CrMnK2Cl6 [I4/m, tetragonal] was studied in r²SCAN+U+rVV10, where its net spin moment equals 0.0 Bohr magnetons per atom.

C12H15F3N4O2Sn [P-1] was studied in r²SCAN+rVV10, where its conduction-band effective mass equals 6.70 mₑ.

Within r²SCAN+rVV10, C14H13BrClN3O3 [P-1] is found to have an energy above hull (E_hull) of 330 meV/atom, an E_coh of 4.86 eV per atom and a mass density of 1.80 g cm⁻³.

Within r²SCAN+U, PtPd2CuO6 [Cmmm, orthorhombic] is found to have a net magnetization of 0.093 T and a spin polarization P at the Fermi energy of -39 %.